Relaxed structures from a DFT study of the reaction SiMe3(NHSiMe3) → SiMe3* + NHSiMe3* (dissociative adsorption) on bare TiN(100)

They can include metastable forms and reference structures, such as a clean host or a free molecule. Learned potentials proposed many of the starting structures, and made any amorphous part.

A slab (C6H19N53Si2Ti52), relaxed in r2SCAN+rVV10 with the first 52 atoms held:
132
Lattice="10.77 0 0 0 10.77 0 0 0 25" pbc="T T F"
N 0 0 6
Ti 2.071 0.414 6
N 4.142 0.828 6
Ti 6.214 1.243 6
N 8.285 1.657 6
Ti 10.356 2.071 6
N 1.657 2.485 6
Ti 3.728 2.9 6
N 5.799 3.314 6
Ti 7.87 3.728 6
N 9.942 4.142 6
Ti 1.243 4.557 6
N 3.314 4.971 6
Ti 5.385 5.385 6
N 7.456 5.799 6
Ti 9.527 6.214 6
N 0.828 6.628 6
Ti 2.9 7.042 6
N 4.971 7.456 6
Ti 7.042 7.87 6
N 9.113 8.285 6
Ti 0.414 8.699 6
N 2.485 9.113 6
Ti 4.557 9.527 6
N 6.628 9.942 6
Ti 8.699 10.356 6
Ti 0 0 8.112
N 2.071 0.414 8.112
Ti 4.142 0.828 8.112
N 6.214 1.243 8.112
Ti 8.285 1.657 8.112
N 10.356 2.071 8.112
Ti 1.657 2.485 8.112
N 3.728 2.9 8.112
Ti 5.799 3.314 8.112
N 7.87 3.728 8.112
Ti 9.942 4.142 8.112
N 1.243 4.557 8.112
Ti 3.314 4.971 8.112
N 5.385 5.385 8.112
Ti 7.456 5.799 8.112
N 9.527 6.214 8.112
Ti 0.828 6.628 8.112
N 2.9 7.042 8.112
Ti 4.971 7.456 8.112
N 7.042 7.87 8.112
Ti 9.113 8.285 8.112
N 0.414 8.699 8.112
Ti 2.485 9.113 8.112
N 4.557 9.527 8.112
Ti 6.628 9.942 8.112
N 8.699 10.356 8.112
N 10.767 -0.001 10.235
Ti 2.063 0.417 10.215
N 4.145 0.827 10.238
Ti 6.239 1.253 10.228
Ti 10.325 2.062 10.207
N 1.654 2.484 10.236
Ti 3.746 2.909 10.231
N 5.8 3.313 10.238
Ti 7.859 3.702 10.248
N 9.942 4.139 10.236
Ti 1.255 4.555 10.224
N 3.321 4.973 10.237
Ti 5.397 5.385 10.249
N 7.459 5.792 10.237
Ti 9.509 6.208 10.23
N 0.825 6.628 10.236
Ti 2.913 7.04 10.226
N 4.975 7.456 10.237
Ti 7.038 7.865 10.24
N 9.109 8.293 10.235
Ti 0.409 8.702 10.214
N 2.483 9.114 10.235
Ti 4.563 9.521 10.232
N 6.627 9.943 10.239
Ti 8.687 10.387 10.227
N 8.282 1.66 10.265
Ti 0.002 0.003 12.231
Ti 4.113 0.804 12.223
Ti 1.666 2.471 12.222
Ti 9.967 4.129 12.222
Ti 3.22 4.961 12.232
Ti 0.811 6.639 12.226
Ti 4.948 7.547 12.239
Ti 9.121 8.296 12.22
Ti 2.463 9.114 12.227
N 10.377 2.074 12.331
Ti 5.808 3.211 12.252
Ti 7.558 5.823 12.254
Ti 6.633 9.963 12.252
N 2.063 0.413 12.388
N 6.198 1.233 12.354
N 3.722 2.896 12.377
N 7.878 3.731 12.373
N 1.244 4.553 12.398
N 9.541 6.219 12.389
N 2.894 7.043 12.377
N 7.043 7.872 12.377
N 0.411 8.702 12.381
N 4.544 9.528 12.396
N 8.707 10.353 12.368
Ti 8.317 1.651 12.548
N 5.381 5.391 12.677
Si 5.589 5.338 14.416
N 8.328 1.668 14.532
H 8.19 5.542 14.505
H 7.061 9.301 14.522
H 6.047 2.834 14.693
H 8.539 2.582 14.919
H 10 9.651 14.887
H 4.339 3.237 15.002
C 7.292 5.918 15.015
H 4.486 7.524 14.987
H 5.907 10.601 14.95
C 5.364 3.598 15.099
H 3.337 6.2 15.137
H 7.362 7.005 15.064
C 4.382 6.476 15.297
C 6.785 10.041 15.288
Si 8.213 0.427 15.705
C 9.767 10.146 15.837
H 7.383 5.53 16.035
H 10.632 10.759 16.106
H 5.61 3.64 16.166
H 6.478 9.449 16.156
H 4.583 6.445 16.373
H 9.668 9.363 16.595
C 7.876 1.178 17.392
H 6.914 1.695 17.405
H 8.647 1.905 17.662
H 7.855 0.417 18.177
